crystal, space group, case, method, remark, result
Mn₅WTi₄, "P4/mmm, no. 123", -, DFT-r2SCAN, doubtful, transverse speed of sound in a polycrystal 3.272 km/s; elastic Debye temperature 456.5 K
PtPd3Fe4, I4/mmm, no spin, DFT-PBEsol, -, lattice constant a 3.689 Å; lattice constant c 14.51 Å; density 12.40 g/cm³; mean distance to the nearest neighbour 2.579 Å
ZnCuPt₂, "I4/mmm, no. 139", -, WC, -, volume 13.6 Å³/atom
C₄H₅N₃O₂, "P1, no. 1", at 4 GPa, HSE06+D3, doubtful, mean electron mass 2.48 m_e